DFT results

Calculations on a neutral Ge vacancy (site 1 of 7) in SnGe7 [R3m] (32-atom cell, Sn-rich) with PET-MAD-S 1.6 (machine-learned potential) yield a formation enthalpy of 1.28 eV.
Calculations on neutral B in an interstitial position in MgCu2-type ZrZn$_2$ (24-atom cell, Zr-rich) with PET-MAD-S 1.6 (machine-learned potential) yield a formation enthalpy of 1.27 eV.